formula, case, method, remark, segregation energy from substitutional solution in the RuAl bulk (negative when the solute is bound) [eV]
Sn substituting for Ru at the Σ5 (310)[001] symmetric tilt grain boundary in CsCl-type RuAl, "substituting on the most open Ru site, one solute atom per 0.84 nm²", r2SCAN, not checked against measurements, -0.97